Calculated properties

| compound | system | theory | remark | result |
|---|---|---|---|---|
| amorphous HfO2 surface with an OH density of 6.7 nm⁻² | reaction O-H* + HfCp(NMe2)3 → O-Hf(C5H5)(NMe2)2* + HNMe2 (HfCp(NMe2)3 = (cyclopentadienyl)tris(dimethylamido)hafnium) at a full inhibitor layer of pivalic acid (bound by tBuCOOH + OH* → C5H9O2* + H2O; 3.3 per nm²), 1.19 nm² cell | HSE06-D3(BJ)//r2SCAN+rVV10 | not checked against measurements; a surface atom is drawn up, over an unknown barrier; one patch of a glass that a learned potential made | energy change of reaction from isolated reactants to adsorbed products 1.24 eV; overall reaction energy, separated reactants to separated products 0.95 eV |
| the reaction cyclo[C(CHCH)CHCHCHCH]* → cyclo[C(CHC)CHCHCHCH]* + H* on Ru(10-11) | - | r2SCAN+rVV10//rev-vdW-DF2 | not checked against measurements | reaction energy for separately adsorbed reactants and products -0.48 eV |
| reaction TiCl4* + SiCl3* → TiCl3* + SiCl4* on Si-terminated C49-TiSi2(021) (axes a < c < b) | - | optB88-vdW//rev-vdW-DF2 | this method puts whole depositions too far uphill; the surface itself rearranges | reaction energy for separately adsorbed reactants and products -0.14 eV |
| amorphous SiO2 surface with an OH density of 4.1 nm⁻² | reaction O-H* + MoCl5 → O-MoCl4* + HCl at a full inhibitor layer of (3-aminopropyl)triethoxysilane (bound by APTES + H* → SiC7H18NO2* + C2H6O; 1.4 per nm²), 1.45 nm² cell | HSE06-D3(BJ)//r2SCAN+rVV10 | not checked against measurements; one patch of a glass that a learned potential made; the separated products may be too high; the slab has a lower form | overall reaction energy, separated reactants to separated products 0.01 eV |
| elementary step CH4* → CH3* + H* on CH3-precovered Mo(110) (5.3 CH3/nm²) | 1.12 nm² cell | RPBE//rev-vdW-DF2 | not checked against measurements | reaction energy for separately adsorbed reactants and products 0.49 eV |
| H-terminated Ge(100)-(2×1), one H per surface dimer atom | reaction Ge-H* + SiH3Cl → Ge-SiH2Cl* + H2, 1.28 nm² cell | HSE06-D3(BJ)//r2SCAN+rVV10 | not checked against measurements | energy change of reaction from isolated reactants to adsorbed products -0.58 eV; overall reaction energy, separated reactants to separated products -0.50 eV; energy required to desorb the gaseous product 0.08 eV |
| β-Ga2O3(010) slab with a fluorinated surface holding 11.6 F per nm² | ligand transfer F* + HI → I* + HF, which hands I to a top Ga atom (originally bonded to 3 F and 2 O), 1.37 nm² cell | ωB97M-V//r2SCAN+rVV10 | not checked against measurements; the ligand ends on another atom; the surface is metastable, as it has a lower form | overall reaction energy, separated reactants to separated products -0.60 eV; ΔE_des of the gaseous product 0.69 eV |
| elementary step SiCl* → Cl* + Si* on the Si-terminated NiSi2(111) slab | - | optB88-vdW//rev-vdW-DF2 | not checked against measurements | reaction energy for separately adsorbed reactants and products -0.59 eV |
| unpassivated, adsorbate-free p(2x2) Si(100) with asymmetric surface dimers | reaction GeH4 → GeH3* + H*, 1.18 nm² cell | r2SCAN+rVV10 | not checked against measurements | energy change of reaction from isolated reactants to adsorbed products -2.37 eV |
| the reaction CCC* → C2* + C* on Co/Si-terminated CoSi(100) | - | rev-vdW-DF2 | not checked against measurements; the surface itself rearranges | reaction energy for separately adsorbed reactants and products 0.67 eV |
| splitting off of C from adsorbed CNH, leaving adsorbed NH, on Si-terminated tetragonal MoSi2(112) | - | rev-vdW-DF2 | not checked against measurements; the surface itself rearranges | reaction energy for separately adsorbed reactants and products -0.25 eV |
| reaction Ti(N(CH3)2)3(Cp)* + H* → Ti(N(CH3)2)3* + CpH* on Al-terminated γ-TiAl(110) | - | RPBE//rev-vdW-DF2 | this method puts whole depositions too far uphill | reaction energy for separately adsorbed reactants and products -0.24 eV |
| hydroxylated m-ZrO2(-111) slab carrying 4.5 bridging OH per nm² | reaction [C4H9S]* + Hf(NMe2)4 → NMe2* + [C4H9S]Hf(NMe2)3 (Hf(NMe2)4 = tetrakis(dimethylamido)hafnium) at a full inhibitor layer of butanethiol (bound by BuSH + OH* → C4H9S* + H2O; 3.0 per nm²), 1.33 nm² cell | optB88-vdW//r2SCAN+rVV10 | not checked against measurements | overall reaction energy, separated reactants to separated products 0.79 eV |
| a-Si3N4 | reaction Si-N + HF → Si-F + H-N of one molecule with one Si-N bond, at one 1.66 Å bond picked for a low product, with the attacked Si bonded to 4 N, and the leaving N to 2 Si at an angle of 113° to the bond | r2SCAN+rVV10 | this method missed its lab check on reaction energies; a learned potential made the glass; the molecule splits at another bond first; the attacked bond doesn't fully break | E(product) − E(empty glass) − E(free molecule) -2.05 eV |
| the reaction CCHCHCHC* → CHCHCHC* + C* on Rh(111) precovered with 6.0 O per nm² | 1.01 nm² cell | optB88-vdW//rev-vdW-DF2 | not checked against measurements | reaction energy for separately adsorbed reactants and products 1.05 eV |
| elementary step SiHCl3* + * → SiCl3* + H* on W(110) | - | optB88-vdW//rev-vdW-DF2 | not checked against measurements | reaction energy for separately adsorbed reactants and products -2.08 eV |
| organosilicate glass (SiCOH) with one methyl group to three Si (modelled as Si30C10O55H30) | reaction Si-CH3 + H2O → Si-OH + CH4 of one molecule with one Si-CH3 bond, at one 1.83 Å bond picked as typical, with the attacked Si bonded to O at 1.61, O at 1.62, O at 1.64 and C at 1.83 Å, and the leaving C to 3 H and 1 Si at angles of 110°, 111° and 112° to the bond | PBE0-D3(BJ) on r2SCAN+rVV10 geometries | the same calculation in r2SCAN+rVV10 missed its lab check on reaction energies; the glass is a bond-switching model | ΔEr (free gas + empty glass → reacted glass + free gaseous byproduct, < 0 if favorable) -1.02 eV |
| Al(N(CH3)2)2 + ScCl3 → Al(N(CH3)2)2Cl + ScCl2 (all species adsorbed, Al3Sc(111), Al/Sc termination) | - | RPBE//rev-vdW-DF2 | this method puts whole depositions too far uphill | reaction energy for separately adsorbed reactants and products 0.85 eV |
| amorphous Al2O3 surface with an OH density of 7.2 nm⁻² | reaction O-H* + WF6 → O-WF5* + HF, 1.11 nm² cell | r2SCAN+rVV10 | not checked against measurements; one patch of a glass that a learned potential made; other bonds change too; the slab has a lower form | energy change of reaction from isolated reactants to adsorbed products -1.02 eV; overall reaction energy, separated reactants to separated products -0.23 eV; energy required to desorb the gaseous product 0.79 eV |
| CH2CH(ads) → CH2C(ads) + H(ads) on IrAl(110) with mixed Al/Ir termination | - | RPBE//rev-vdW-DF2 | not checked against measurements | reaction energy for separately adsorbed reactants and products 0.02 eV |
| the reaction H2* → 2 H* on Si-terminated CoSi2(111) | - | optB88-vdW//rev-vdW-DF2 | not checked against measurements | reaction energy for separately adsorbed reactants and products -0.55 eV |
| dissociation of Si3H8* into SiH3SiH2SiH2* and H* on the Si-terminated TiSi(210) surface (lattice parameters b < c < a) | - | r2SCAN+rVV10//rev-vdW-DF2 | not checked against measurements; an adsorbate has partly split | reaction energy for separately adsorbed reactants and products -0.36 eV |
| bond scission in Mo(HF)(NH)F2* to give Mo(NH)F2* and HF* on a β-Mo2N(001) slab terminated by Mo and N atoms | - | r2SCAN+rVV10//rev-vdW-DF2 | this method puts whole depositions too far uphill | reaction energy for separately adsorbed reactants and products -0.35 eV |
| the reaction Al(N(CH3)2)2* + TaF5* → Al(N(CH3)2)2F* + TaF4* on Al-terminated Al3Ta(110) | - | RPBE//rev-vdW-DF2 | this method puts whole depositions too far uphill | reaction energy for separately adsorbed reactants and products -0.90 eV |